Relaxed structures from a DFT study of these cases:
- the reaction La* + Hacnac(g) → La(acnac)* + H* (on O) (acnac = 4-iminopent-2-en-2-olate) at a top La atom (originally bonded to 6 O) on bare hexagonal La2O3(0001)
- a top La atom (originally bonded to 6 O) carrying 1 acnac (the surface has 1 H on its O atoms; acnac = 4-iminopent-2-en-2-olate) on bare hexagonal La2O3(0001)

They can include metastable forms and reference structures, such as a clean host or a free molecule. Learned potentials proposed many of the starting structures, and made any amorphous part.

A slab (C5H9La36NO55), relaxed in r2SCAN+rVV10 with the first 45 atoms held:
106
Lattice="11.7859 0 0 -5.893 10.2069 0 0 0 30" pbc="T T F"
O 1.963 1.134 6
O 5.891 1.134 6
O 9.82 1.134 6
O -0.001 4.536 6
O 3.927 4.536 6
O 7.856 4.536 6
O -1.966 7.938 6
O 1.963 7.938 6
O 5.891 7.938 6
La -0.001 2.267 6.603
La 3.928 2.267 6.603
La 7.856 2.267 6.603
La -1.965 5.67 6.603
La 1.963 5.67 6.603
La 5.892 5.67 6.603
La -3.93 9.072 6.603
La -0.001 9.072 6.603
La 3.928 9.072 6.603
O 3.926 0 8.106
O 7.855 0 8.106
O 11.784 0 8.106
O 1.962 3.402 8.106
O 5.891 3.402 8.106
O 9.819 3.402 8.106
O -0.002 6.805 8.106
O 3.926 6.805 8.106
O 7.855 6.805 8.106
La 1.96 1.131 9.585
La 5.888 1.131 9.585
La 9.817 1.131 9.585
La -0.005 4.533 9.585
La 3.924 4.533 9.585
La 7.853 4.533 9.585
La -1.969 7.936 9.585
La 1.96 7.936 9.585
La 5.888 7.936 9.585
O -0.004 2.265 10.241
O 3.924 2.265 10.241
O 7.853 2.265 10.241
O -1.968 5.668 10.241
O 1.96 5.668 10.241
O 5.889 5.668 10.241
O -3.933 9.07 10.241
O -0.004 9.07 10.241
O 3.924 9.07 10.241
O 1.909 1.147 11.958
O 9.849 1.148 11.979
O -0.004 4.513 11.992
O 5.902 7.932 12.002
O 5.897 1.089 12.107
O 7.847 4.543 12.066
O 3.946 4.563 12.069
O -1.955 7.927 12.104
O 1.93 7.93 12.081
La 3.872 2.246 12.686
La 7.891 2.243 12.661
La 0.003 2.28 12.68
La -1.932 5.638 12.703
La 1.935 5.65 12.722
La 5.889 5.706 12.66
La -3.938 9.112 12.676
La 3.926 9.078 12.703
La -0.006 9.046 12.755
O 3.578 0.19 14.119
O 2.021 3.359 14.143
O 8.188 0.098 14.238
O 9.77 3.306 14.166
O 0.012 6.498 14.166
O -3.975 6.896 14.23
O 4.027 6.978 14.242
O 5.908 3.313 14.252
O 5.818 10.16 14.257
O -0.104 9.103 15.289
La 5.907 1.214 15.636
La 9.857 1.259 15.634
La 7.814 4.48 15.639
La 5.96 7.887 15.649
La 1.986 1.142 15.727
La 3.971 4.499 15.656
La -2.069 7.887 15.658
La 0.027 4.658 15.824
La 1.853 7.946 15.814
O -2.089 5.618 16.213
O 2.104 5.657 16.206
O 0.021 2.351 16.301
O 5.907 5.651 16.305
O 3.972 2.258 16.392
O 7.87 2.278 16.41
O -3.927 9.05 16.379
O 4.016 9.088 16.733
O 0.105 7.081 17.489
H 3.865 9.104 17.684
H 7.796 0.376 17.789
N 1.341 9.73 17.764
C -0.618 7.547 18.439
H -2.018 5.938 18.468
C 0.302 9.892 18.552
C -0.664 8.887 18.825
H 6.703 1.751 18.935
H 4.975 1.373 19.092
C -1.468 6.552 19.185
C 5.987 0.999 19.27
H -1.405 9.143 19.572
H -0.797 5.886 19.736
H -2.147 7.025 19.891
H 6.097 0.861 20.349

A slab (C5H9La36NO55), relaxed in r2SCAN+rVV10 with the first 45 atoms held:
106
Lattice="11.7859 0 0 -5.893 10.2069 0 0 0 30" pbc="T T F"
O 1.963 1.134 6
O 5.891 1.134 6
O 9.82 1.134 6
O -0.001 4.536 6
O 3.927 4.536 6
O 7.856 4.536 6
O -1.966 7.938 6
O 1.963 7.938 6
O 5.891 7.938 6
La -0.001 2.267 6.603
La 3.928 2.267 6.603
La 7.856 2.267 6.603
La -1.965 5.67 6.603
La 1.963 5.67 6.603
La 5.892 5.67 6.603
La -3.93 9.072 6.603
La -0.001 9.072 6.603
La 3.928 9.072 6.603
O 3.926 0 8.106
O 7.855 0 8.106
O 11.784 0 8.106
O 1.962 3.402 8.106
O 5.891 3.402 8.106
O 9.819 3.402 8.106
O -0.002 6.805 8.106
O 3.926 6.805 8.106
O 7.855 6.805 8.106
La 1.96 1.131 9.585
La 5.888 1.131 9.585
La 9.817 1.131 9.585
La -0.005 4.533 9.585
La 3.924 4.533 9.585
La 7.853 4.533 9.585
La -1.969 7.936 9.585
La 1.96 7.936 9.585
La 5.888 7.936 9.585
O -0.004 2.265 10.241
O 3.924 2.265 10.241
O 7.853 2.265 10.241
O -1.968 5.668 10.241
O 1.96 5.668 10.241
O 5.889 5.668 10.241
O -3.933 9.07 10.241
O -0.004 9.07 10.241
O 3.924 9.07 10.241
O 2.007 1.129 11.982
O 5.85 1.163 11.955
O 3.949 4.515 11.994
O -1.974 7.936 12.004
O 9.805 1.094 12.101
O 7.85 4.546 12.064
O -0.026 4.557 12.063
O 1.991 7.938 12.093
O 5.874 7.918 12.1
La 0.041 2.243 12.679
La 7.807 2.243 12.67
La 3.922 2.278 12.682
La 1.993 5.629 12.682
La -1.988 5.701 12.657
La 5.867 5.652 12.742
La -3.939 9.082 12.703
La -0.014 9.11 12.68
La 3.94 9.056 12.758
O 1.908 3.352 14.136
O 7.453 0.148 14.188
O 0.262 0.179 14.153
O 5.94 3.311 14.183
O 3.818 6.49 14.184
O -3.767 6.857 14.182
O 9.83 3.325 14.256
O 0.013 6.999 14.281
O -1.898 10.168 14.257
O 3.851 9.106 15.281
La 9.835 1.217 15.641
La 1.961 7.818 15.599
La -2.057 7.893 15.647
La 1.979 1.152 15.689
La 5.898 1.257 15.673
La -0.034 4.475 15.651
La 7.914 4.512 15.657
La 3.938 4.651 15.832
La 5.853 8.006 15.924
O 6.024 5.664 16.16
O 3.924 2.349 16.309
O 1.838 5.617 16.276
O -1.952 5.659 16.316
O 0.001 2.277 16.409
O 7.891 2.276 16.4
O -3.892 9.077 16.362
O 0.017 9.065 16.742
O 4.018 7.107 17.521
H 0.096 9.058 17.702
N 5.184 9.786 17.81
H -0.122 0.41 17.886
H 1.919 5.91 18.515
C 3.275 7.557 18.465
C 4.142 9.923 18.593
C 3.182 8.898 18.838
H 8.834 1.425 19.088
H 10.577 1.744 19.101
C 2.465 6.537 19.223
C 9.811 1.007 19.346
H 2.448 9.129 19.602
H 3.164 5.89 19.762
H 1.787 6.989 19.945
H 9.816 0.83 20.424

A slab (C5H9La36NO55), relaxed in r2SCAN+rVV10 with the first 45 atoms held:
106
Lattice="11.7859 0 0 -5.893 10.2069 0 0 0 30" pbc="T T F"
O 1.963 1.134 6
O 5.891 1.134 6
O 9.82 1.134 6
O -0.001 4.536 6
O 3.927 4.536 6
O 7.856 4.536 6
O -1.966 7.938 6
O 1.963 7.938 6
O 5.891 7.938 6
La -0.001 2.267 6.603
La 3.928 2.267 6.603
La 7.856 2.267 6.603
La -1.965 5.67 6.603
La 1.963 5.67 6.603
La 5.892 5.67 6.603
La -3.93 9.072 6.603
La -0.001 9.072 6.603
La 3.928 9.072 6.603
O 3.926 0 8.106
O 7.855 0 8.106
O 11.784 0 8.106
O 1.962 3.402 8.106
O 5.891 3.402 8.106
O 9.819 3.402 8.106
O -0.002 6.805 8.106
O 3.926 6.805 8.106
O 7.855 6.805 8.106
La 1.96 1.131 9.585
La 5.888 1.131 9.585
La 9.817 1.131 9.585
La -0.005 4.533 9.585
La 3.924 4.533 9.585
La 7.853 4.533 9.585
La -1.969 7.936 9.585
La 1.96 7.936 9.585
La 5.888 7.936 9.585
O -0.004 2.265 10.241
O 3.924 2.265 10.241
O 7.853 2.265 10.241
O -1.968 5.668 10.241
O 1.96 5.668 10.241
O 5.889 5.668 10.241
O -3.933 9.07 10.241
O -0.004 9.07 10.241
O 3.924 9.07 10.241
O 2.007 1.128 11.982
O 5.85 1.163 11.955
O 3.949 4.514 11.996
O -1.974 7.936 12.005
O 9.805 1.094 12.101
O 7.849 4.546 12.062
O -0.026 4.558 12.063
O 1.991 7.938 12.093
O 5.875 7.919 12.101
La 0.042 2.244 12.679
La 7.807 2.243 12.67
La 3.922 2.277 12.682
La 1.994 5.628 12.682
La -1.989 5.699 12.657
La 5.867 5.652 12.742
La -3.938 9.083 12.702
La -0.014 9.11 12.681
La 3.939 9.056 12.755
O 1.905 3.354 14.135
O 0.263 0.181 14.155
O 7.453 0.152 14.186
O 5.939 3.314 14.185
O 3.816 6.489 14.186
O -3.768 6.851 14.186
O 9.826 3.327 14.253
O 0.014 7.002 14.286
O -1.897 10.167 14.256
O 3.851 9.106 15.28
La 9.831 1.218 15.636
La 1.961 7.816 15.599
La -2.057 7.891 15.646
La 1.976 1.151 15.691
La 5.897 1.256 15.672
La -0.034 4.475 15.654
La 7.913 4.513 15.661
La 3.939 4.65 15.83
La 5.852 8.006 15.925
O 6.023 5.665 16.167
O 3.923 2.347 16.308
O 1.84 5.615 16.28
O -1.952 5.659 16.319
O -0.003 2.277 16.41
O 7.89 2.275 16.398
O -3.894 9.076 16.362
O 0.018 9.065 16.741
O 4.016 7.112 17.526
H 0.095 9.06 17.701
N 5.183 9.788 17.811
H -0.125 0.414 17.883
H 1.917 5.916 18.52
C 3.275 7.561 18.471
C 4.143 9.926 18.596
C 3.182 8.902 18.845
H 8.819 1.402 19.143
H 10.552 1.763 19.065
C 2.463 6.542 19.228
C 9.817 1.01 19.352
H 2.45 9.135 19.609
H 3.161 5.893 19.766
H 1.785 6.994 19.95
H 9.883 0.838 20.429

A slab (C5H9La36NO55), relaxed in r2SCAN+rVV10 with the first 45 atoms held:
106
Lattice="11.7859 0 0 -5.893 10.2069 0 0 0 30" pbc="T T F"
O 1.963 1.134 6
O 5.891 1.134 6
O 9.82 1.134 6
O -0.001 4.536 6
O 3.927 4.536 6
O 7.856 4.536 6
O -1.966 7.938 6
O 1.963 7.938 6
O 5.891 7.938 6
La -0.001 2.267 6.603
La 3.928 2.267 6.603
La 7.856 2.267 6.603
La -1.965 5.67 6.603
La 1.963 5.67 6.603
La 5.892 5.67 6.603
La -3.93 9.072 6.603
La -0.001 9.072 6.603
La 3.928 9.072 6.603
O 3.926 0 8.106
O 7.855 0 8.106
O 11.784 0 8.106
O 1.962 3.402 8.106
O 5.891 3.402 8.106
O 9.819 3.402 8.106
O -0.002 6.805 8.106
O 3.926 6.805 8.106
O 7.855 6.805 8.106
La 1.96 1.131 9.585
La 5.888 1.131 9.585
La 9.817 1.131 9.585
La -0.005 4.533 9.585
La 3.924 4.533 9.585
La 7.853 4.533 9.585
La -1.969 7.936 9.585
La 1.96 7.936 9.585
La 5.888 7.936 9.585
O -0.004 2.265 10.241
O 3.924 2.265 10.241
O 7.853 2.265 10.241
O -1.968 5.668 10.241
O 1.96 5.668 10.241
O 5.889 5.668 10.241
O -3.933 9.07 10.241
O -0.004 9.07 10.241
O 3.924 9.07 10.241
O 1.913 1.149 11.954
O 9.846 1.12 11.995
O 0.022 4.495 11.982
O 3.922 4.537 12.004
O 5.902 1.103 12.093
O 7.823 4.54 12.063
O 5.875 7.932 12.066
O -1.943 7.965 12.1
O 1.968 7.957 12.101
La -0.016 2.261 12.682
La 3.884 2.253 12.68
La 7.902 2.256 12.682
La -1.926 5.639 12.679
La 1.947 5.666 12.704
La 5.85 5.666 12.656
La -3.936 9.122 12.669
La 3.926 9.097 12.742
La 0.014 9.064 12.757
O -1.95 3.47 14.138
O 0.096 0 14.185
O 8.069 0.246 14.185
O 3.591 0.264 14.185
O -0.03 6.481 14.154
O 3.959 6.626 14.182
O 5.732 3.284 14.281
O 2.03 3.354 14.256
O -3.861 6.827 14.258
O -0.073 9.115 15.281
La 5.996 1.189 15.601
La 3.917 4.632 15.647
La -2.035 7.878 15.64
La 1.857 1.061 15.672
La -0.016 4.507 15.689
La 7.889 4.588 15.652
La 5.938 7.893 15.657
La 9.726 1.06 15.829
La 1.88 7.931 15.923
O 3.994 8.953 16.157
O -0.075 2.224 16.312
O 7.841 2.395 16.278
O 5.904 5.657 16.317
O 1.973 5.629 16.361
O -1.977 5.657 16.411
O -3.923 9.032 16.399
O 3.943 2.248 16.741
O 1.741 9.969 17.522
H 3.987 2.185 17.701
N 0.006 7.619 17.811
H -0.42 6.695 17.886
C 6.876 0.179 18.468
H 7.625 2.176 18.516
C -0.631 8.451 18.598
C -0.223 9.794 18.845
H -2.119 6.968 19.1
H -2.707 8.64 19.111
C 7.354 1.391 19.225
C -1.858 7.996 19.355
H 5.105 0.105 19.612
H 8.263 1.11 19.764
H 6.623 1.755 19.946
H -1.693 8.067 20.432
